Calculated properties

1. underdense amorphous InGaZnO4 of density 4.75 g/cm³, Ga atom (bonded to 4 O; 3.01 Å from the defect) at an O vacancy holding two H (charge 0; as two H on metals; the missing O was bonded to 2 In, 1 Ga and 1 Zn; nearest metals In at 2.0 Å, Ga at 2.3 Å, In at 2.5 Å, Zn at 2.5 Å and Zn at 3.4 Å): r2SCAN meta-GGA (remark: such values missed their lab check; a learned potential made the glass) C_Q(⁷¹Ga) -20.0 MHz, EFG tensor asymmetry 0.34
2. a-Ga-Zn-O (cation ratio Ga:Zn = 1:2), Ga atom (bonded to 4 O at 1.84 to 1.89 Å), quenched sample no. 1, free of defects: r2SCAN with semicore states (remark: such values missed their lab check; a learned potential made the glass) C_Q(⁷¹Ga) -24.4 MHz
3. amorphous form of Ga2O3, Ga atom (bonded to 5 O; 3.06 Å from the defect) at interstitial H (charge +1; as a hydroxyl; nearest metals Ga at 2.3 Å, Ga at 2.4 Å, Ga at 2.5 Å, Ga at 2.7 Å and Ga at 3.1 Å): HSE06 on r2SCAN geometries (remark: such values missed their lab check; a learned potential made the glass) C_Q(⁷¹Ga) -19.2 MHz
4. amorphous phase of In-Ga-Zn-O with 2:3:1 cation stoichiometry, Ga atom (bonded to 5 O at 1.85 to 2.02 Å), quenched sample no. 2, free of defects: LAK on r2SCAN geometries (remark: such values missed their lab check; a learned potential made the glass; the sign means little, as η is near 1) C_Q(⁷¹Ga) -17.6 MHz
5. amorphous phase of In-Ga-Zn-O with 2:2:1 cation stoichiometry, Ga atom (bonded to 5 O; to 4 O without the defect; 3.98 Å from the defect) at interstitial H (charge -1; as H on metal; nearest metals Zn at 1.6 Å, In at 2.0 Å, In at 3.3 Å, Ga at 3.4 Å and In at 3.6 Å): r2SCAN meta-GGA (remark: such values missed their lab check; a learned potential made the glass; usually not the lowest form at this charge; includes a lasting rearrangement of the glass) C_Q(⁷¹Ga) 8.2 MHz, EFG tensor asymmetry 0.88
6. amorphous In-Ga-Zn oxide (In:Ga:Zn = 1:3:6), Ga atom (neighbours O at 1.82, 1.87, 1.92 and 2.06 Å; H at 1.71 Å; nearest metal Zn at 2.92 Å; 1.71 Å from the defect) at interstitial H (charge -1; as H on metal; nearest metals Ga at 1.7 Å, Zn at 1.8 Å, Ga at 2.2 Å, Ga at 2.6 Å and In at 3.5 Å): HSE06 on r2SCAN geometries (remark: such values missed their lab check; a learned potential made the glass; usually not the lowest form at this charge) C_Q(⁷¹Ga) 13.9 MHz, EFG tensor asymmetry 0.87
7. amorphous Ga-Zn oxide (Ga:Zn = 1:1), Ga atom (bonded to 4 O at 1.81 to 1.89 Å) (the higher in coupling of 2 such), defect-free, quenched sample 1: LAK on r2SCAN geometries (remark: such values missed their lab check; a learned potential made the glass) C_Q(⁷¹Ga) 18.9 MHz
8. amorphous phase of In-Ga-Zn-O with 1:3:2 cation stoichiometry, Ga atom (bonded to 4 O; 3.05 Å from the defect) at an O vacancy (charge 0; the missing O was bonded to 1 In, 1 Ga and 1 Zn; nearest metals Zn at 1.5 Å, Ga at 1.6 Å, In at 2.5 Å, Ga at 3.1 Å and Ga at 3.1 Å): r2SCAN meta-GGA (remark: such values missed their lab check; a learned potential made the glass) C_Q(⁷¹Ga) 16.9 MHz, EFG tensor asymmetry 0.48